Computed values

- Mg₂Au₂Zn in No. 71: DFT (r2SCAN) Bader volume averaged over Mg sites 6.6 Å3, Bader volume averaged over Au sites 31.2 Å3, Bader volume averaged over Zn sites 16.8 Å3
- K₂HBr in No. 62: r²SCAN+rVV10 Bader volume averaged over K sites 22.9 Å3, Bader volume averaged over H sites 22.2 Å3, Bader volume averaged over Br sites 47.0 Å3
- AgMo6Se6 in C2/m: r²SCAN+rVV10 Bader volume averaged over Ag sites 19.7 Å3, Bader volume averaged over Mo sites 14.5 Å3, Bader volume averaged over Se sites 28.8 Å3
- Pt₃IrTe₈ in No. 12: r²SCAN+rVV10 Bader volume averaged over Pt sites 21.1 Å3, Bader volume averaged over Ir sites 20.3 Å3, Bader volume averaged over Te sites 26.8 Å3
- Cs₂Rb₃F₆ in No. 12: DFT (r2SCAN) Bader volume averaged over Cs sites 35.5 Å3, Bader volume averaged over Rb sites 26.2 Å3, Bader volume averaged over F sites 18.8 Å3
- NdNi2In in Pmma: DFT (r2SCAN) Bader volume averaged over Nd sites 20.4 Å3, Bader volume averaged over Ni sites 14.3 Å3, Bader volume averaged over In sites 25.5 Å3
- YAgTeSe in No. 4: r²SCAN+rVV10 Bader volume averaged over Ag sites 22.3 Å3, Bader volume averaged over Y sites 15.6 Å3, Bader volume averaged over Te sites 37.2 Å3, Bader volume averaged over Se sites 31.7 Å3
- Sc₃Ni₂Rh in No. 123: DFT (r2SCAN) Bader volume averaged over Sc sites 10.6 Å3, Bader volume averaged over Ni sites 20.3 Å3, Bader volume averaged over Rh sites 23.2 Å3